Calculated properties

## PbCd2STe2 (space group P3m1), (11-20) surface, 11.7 Å film
HSE06 results
electron affinity: 3.21 eV

## (10-10) BiInSe2 surface (space group R-3m), 11.0-Å-thick slab
HISS+SOC results
electron affinity: 4.44 eV

## (1 0 0) BeSSe2Zn2 surface (space group Imm2), 3.8-Å-thick slab
PBEsol results
electron affinity: 3.01 eV

## (0 0 1) GaO3Sc surface (space group C2/c), 10.6-Å-thick slab
HSE06 results
electron affinity: 2.64 eV